Q: What does HSE06 on r2SCAN+rVV10 geometries give for a 4-layer stack of InSe in AbbA BccB CaaC AbbA stacking (site order bottom to top, uppercase = anion, E_ext = D/ε0 along +z (up), fixed ions) (remark: not checked against measurements)?
A: The computed bandgap at an external field of 0 V/nm is 1.505 eV and the computed bandgap at an external field of 2 V/nm is 1.238 eV.

Q: What does HSE06 on r2SCAN+rVV10 geometries give for a 3-layer stack of BN in Ab Ca Ab stacking (site order bottom to top, uppercase = anion, E_ext = D/ε0 along +z (up), fixed ions) (remark: not checked against measurements)?
A: The computed bandgap at an external field of 0 V/nm is 5.754 eV.